Q: What does r²SCAN ΔSCF on HSE06 geometries give for an Al atom (bonded to 4 O at 1.76 to 1.95 Å and 1 Zr at 3.20 Å; 1.8 Å from the defect's centre; 1.0 Å into the amorphous Al2O3 from the interface) at an O vacancy (charge +1; spin moment 1 μB; 0.5 Å into the amorphous Al2O3 from the interface) in a stack of ZrO2 on Al2O3 (both amorphous) (remark: atoms' shifts narrowly missed their lab check; one small model of the interface; the mean of any spin-split line; includes a move of the unpaired electrons, which photoemission may not show; the frozen core made Al's shifts 12% off in test molecules)?
A: The core-level Al 2p binding-energy shift (relative to the same atom without the defect) is -0.45 eV.